## rhombohedral lead cadmium sulfide Pb₃CdS₄ in R3̄m, no. 166
GGA-PBE results
harmonic average of the effective mass of holes over crystal directions: 0.329 m₀
modulus of rigidity (Hill average): 22.17 GPa
E_VRH: 58.88 GPa
elastic stiffness constant C11: 82.95 GPa
elastic stiffness constant C12: 45.83 GPa

## Sn₃TeSe₅, 2D sheet
r2SCAN meta-GGA results
harmonic average of the effective mass of holes over crystal directions: 0.400 m₀

## monoclinic AgKSiO₃ in C2/c, no. 15
GGA-PBEsol results
harmonic average of the effective mass of holes over crystal directions: 1.159 m₀

## orthorhombic ordered AlP₀.₂As₀.₈ in Imm2, no. 44
RPBE results
harmonic average of the effective mass of holes over crystal directions: 0.261 m₀

## Cu3TaSe2S2 in Cmm2
GGA-PBEsol results
harmonic average of the effective mass of holes over crystal directions: 0.611 m₀
Cu₃TaS₄–Cu₃TaSe₄ mixing energy (P4̄3m endmembers as reference): -3.727 meV per atom

## CuAg3Br4 in P-43m
GGA-PBE results
harmonic average of the effective mass of holes over crystal directions: 0.643 m₀
modulus of rigidity (Hill average): 5.81 GPa
E_VRH: 16.42 GPa
Γ-point frequency of the computational cell's topmost phonon branch: 138.6 cm⁻¹
AgBr–CuBr mixing energy (F4̄3m endmembers as reference): 2.737 meV per atom
νH: 0.412

## Mg4SnSiGe2O12 in P1
GGA-PBEsol results
remark: doubtful
harmonic average of the effective mass of holes over crystal directions: 4.118 m₀

## monoclinic lead tin bromide PbSnBr₄ in C2/m, no. 12
GLLB-SC results
remark: doubtful
harmonic average of the effective mass of holes over crystal directions: 2.286 m₀

## trigonal indium gallium aluminum phosphide InGaAlP₃ in P3m1, no. 156
r2SCAN meta-GGA results
harmonic average of the effective mass of holes over crystal directions: 0.275 m₀

## WMoTe4 in Cm
r2SCAN+D3(BJ) results
harmonic average of the effective mass of holes over crystal directions: 1.342 m₀

## orthorhombic PbI₂ (lead(II) iodide) in Cmce, no. 64
rev-vdW-DF2 results
remark: doubtful
harmonic average of the effective mass of holes over crystal directions: 0.809 m₀

## monoclinic ordered Mg₀.₂₅Zn₀.₇₅SiO₃ in C2, no. 5
GGA-PBEsol results
harmonic average of the effective mass of holes over crystal directions: 1.866 m₀
ZnSiO₃–MgSiO₃ mixing energy (Ibam endmembers as reference): -2.185 meV per atom